Simulation summary

hybrid DFT (HSE06) gives Al2Au4LaZn in R-3m, #166 a density of states within about 0.4 eV of the Fermi energy of 0.336 states/eV per atom.
optPBE-vdW predicts that GaSeZr3 in Cmcm, #63 has a density of states within about 0.4 eV of the Fermi energy of 0.670 states/eV per atom.
DFT (PBEsol) gives Pd substituting for Co in Heusler Co2MnGa in Fm-3m (1 in 16) (remark: doubtful) a density of states within about 0.4 eV of the Fermi energy of 0.642 states/eV per atom.
BEEF-vdW predicts that an As_Sb center in Sb2TaZr5 in C2/c, #15 (1 of 8 replaced) has a density of states within about 0.4 eV of the Fermi energy of 0.850 states/eV per atom.
r2SCAN+rVV10 predicts that a Mn_Nb center in L12 NbRu3 in Pm-3m, #221 (1 of 8 replaced) has a density of states within about 0.4 eV of the Fermi energy of 1.037 states/eV per atom, a degree of spin polarisation around E_F of 0.95 % and a largest atomic spin magnetic moment of 3.172 μ_B.
DFT (r2SCAN) gives a neutral V_Mg center (next to 5 Mg and 3 Pt) in Mg5Pt2 in P-1, #2 (28 atoms/cell) a density of states within about 0.4 eV of the Fermi energy of 0.342 states/eV per atom.
DFT (r2SCAN) predicts that Al2InNi5 in Cmmm, #65 has a density of states within about 0.4 eV of the Fermi energy of 0.450 states/eV per atom and an enthalpy of mixing ΔH_mix from the Cmmm end members Ni5Al3 and Ni5In3 of 46.90 meV atom⁻¹.
r2SCAN-L gives δ-Al3Pd2 a density of states within about 0.4 eV of the Fermi energy of 0.237 states/eV per atom.
DFT (PBEsol) predicts that a Ta_Zr center (15-fold site) in Ge3Zr5 in P63/mcm, #193 (doped with 5% tantalum) has a density of states within about 0.4 eV of the Fermi energy of 0.571 states/eV per atom.
MS0 predicts that ordered ZrSn0.5Ge0.5 in Pmc21, #26 has a density of states within about 0.4 eV of the Fermi energy of 0.347 states/eV per atom.
hybrid DFT (HSE06) gives a Sr_W center in Rh3W in P63/mmc, #194 (1 of 6 replaced) a density of states within about 0.4 eV of the Fermi energy of 0.536 states/eV per atom.
r2SCAN+rVV10 predicts that a vanadium-on-W substitution (next to 1 S and 5 Se) in S3Se5TaW3 in P1, #1 (1 of 6 replaced) has a density of states within about 0.4 eV of the Fermi energy of 0.405 states/eV per atom.
TM gives a neutral Yb vacancy in YbBi2O4I in P4/mmm (32-atom cell) a density of states within about 0.4 eV of the Fermi energy of 0.743 states/eV per atom.
DFT (r2SCAN) gives Mo2Ta3 in I4/mmm, #139 a density of states within about 0.4 eV of the Fermi energy of 0.853 states/eV per atom.
rVV10 gives a neutral V_Se center (site 1 of 8) in Pt2Se8SnTi in P3m1, #156 (36 atoms/cell) a density of states within about 0.4 eV of the Fermi energy of 0.371 states/eV per atom.
mBEEF predicts that Si4TaZr5 in P4/m, #83 has a density of states within about 0.4 eV of the Fermi energy of 0.600 states/eV per atom.